{"compound": "In₄SbAs₃Ge₄S₄", "space_group": "#160", "method": "MS0", "N(E) within ~0.4 eV of EF [states/eV per atom]": 0.056}
{"compound": "InSb", "space_group": "#53", "method": "DFT-LDA", "N(E) within ~0.4 eV of EF [states/eV per atom]": 0.517}
{"compound": "TaSe₅", "space_group": "#63", "method": "r2SCAN meta-GGA", "N(E) within ~0.4 eV of EF [states/eV per atom]": 0.333}
{"compound": "V₃MoC₄", "space_group": "#74", "method": "revTPSS", "N(E) within ~0.4 eV of EF [states/eV per atom]": 0.568}
{"compound": "orthorhombic Mo₂C", "system": "+1.5% (100) biaxial strain", "method": "r2SCAN meta-GGA", "N(E) within ~0.4 eV of EF [states/eV per atom]": 0.537, "energy relative to the unstrained structure [meV per atom]": 7.752, "average in-plane normal stress (+ tensile, − compressive) [GPa]": 6.796}
{"compound": "Ba₂InTe₄", "space_group": "#11", "system": "+3% (001) biaxial strain", "method": "optPBE-vdW", "N(E) within ~0.4 eV of EF [states/eV per atom]": 0.132}
{"compound": "CrCoNi6", "space_group": "I4/mmm", "method": "r2SCAN meta-GGA", "N(E) within ~0.4 eV of EF [states/eV per atom]": 1.159, "degree of spin polarisation around EF [%]": -54.53, "maximum local spin moment [μB]": 3.027}
{"compound": "HfTa₂AlC₄", "space_group": "#1", "system": "P1 atomic arrangement with 50% mixed pairs", "method": "r2SCAN meta-GGA", "N(E) within ~0.4 eV of EF [states/eV per atom]": 0.169, "total energy with respect to the C2/m-ordered phase [meV per atom]": -2.394}
{"compound": "Pt₅Zn₃", "space_group": "#55", "system": "in the unit cell of Pt₅Al₃", "method": "HSE03", "N(E) within ~0.4 eV of EF [states/eV per atom]": 0.409}
{"compound": "CoCu₆Al₇", "space_group": "#10", "method": "r2SCAN meta-GGA", "N(E) within ~0.4 eV of EF [states/eV per atom]": 0.236}
{"compound": "Pb₃Be₄S₃Te₄", "space_group": "#160", "system": "in the unit cell of Hg₃Be₄S₃Te₄", "method": "r2SCAN meta-GGA", "N(E) within ~0.4 eV of EF [states/eV per atom]": 0.143}
{"compound": "Ni₃Pd₃Sn₂", "space_group": "#11", "system": "strained +1.5% in shear between [001] and [010]", "method": "vdW-DF2", "N(E) within ~0.4 eV of EF [states/eV per atom]": 0.671}
{"compound": "MnH₂", "space_group": "#139", "method": "HSE06 hybrid DFT", "remark": "not the ground state", "N(E) within ~0.4 eV of EF [states/eV per atom]": 0.181, "maximum local spin moment [μB]": 3.163}
{"compound": "AuSnSb", "space_group": "#198", "method": "BEEF-vdW", "N(E) within ~0.4 eV of EF [states/eV per atom]": 0.508}
{"compound": "Ta₂Sn₃Te₁₀", "space_group": "#164", "method": "r2SCAN+D3(BJ)", "N(E) within ~0.4 eV of EF [states/eV per atom]": 0.487}
{"compound": "NbPtS2TeSe", "space_group": "P1", "system": "P1 order with 80% unlike pairs", "method": "BEEF-vdW", "N(E) within ~0.4 eV of EF [states/eV per atom]": 0.492}